At the r²SCAN level, MnNiCd₆ in I4/mmm (at 12 gigapascals) shows a net magnetic moment μ of 0.0 μB/atom.
At the MVS level, Nd₂MnReSn₂ in P4̄m2 (remark: doubtful) shows a net magnetic moment μ of 1.7 μB/atom.
According to GGA-PBEsol, NbMnRuGa in F-43m has a net magnetic moment μ of 0.2 μB/atom.
According to rVV10, VZr₄S₆Se₄ in P3m1 has a net magnetic moment μ of 0.1 μB/atom.
At the GGA-PBEsol level, Cs₂CuTlF₆ in Fm3̄m shows a net magnetic moment μ of 0.0 μB/atom.
According to BEEF-vdW, U₂Fe₃Sn in P6₃/mmc (remark: doubtful) has a net magnetic moment μ of 0.2 μB/atom.
At the r²SCAN level, NbPtCo₂ in Amm2 shows a net magnetic moment μ of 0.5 μB/atom.
According to r²SCAN, Ni₃Fe in I4/mmm has a net magnetic moment μ of 1.3 μB/atom. Measurements on Ni3Fe (Cu3Au type, Pm-3m) find a saturation moment per atom of 1.2 μB (0 K, ordered state).
At the r²SCAN level, ScMn2B6 in Immm (spins ferromagnetic) shows a net magnetic moment μ of 0.3 μB/atom.
At the GGA-PBEsol level, Fe₃Co₂Pt₄Ni₃ in P2/m shows a net magnetic moment μ of 1.3 μB/atom.
According to rev-vdW-DF2, MnRh3Ga2 in P-3m1 (spins parallel) has a net magnetic moment μ of 0.7 μB/atom.
According to HSE, CrCu₂ZnN in P4/mmm (-3% (001) biaxial strain) has a net magnetic moment μ of 0.6 μB/atom.
According to HSE, CoPd₄Ni₂Cu in P4mm (ε_biax = +2% in the (001) plane, all other strains zero) (remark: doubtful: it relaxed to a cell whose proportions differ from the given one's by over 8%) has a net magnetic moment μ of 0.7 μB/atom.
According to HSE, beta-Mn₂V₂O₇ in C2/m has a net magnetic moment μ of 0.9 μB/atom.
At the rMS-RPBEl level, PuGa in I4/mmm (+2.25% [110] uniaxial strain) shows a net magnetic moment μ of 2.7 μB/atom.
At the PBEsol+SOC level, GdGa₂ in P6/mmm shows a net magnetic moment μ of 2.4 μB/atom.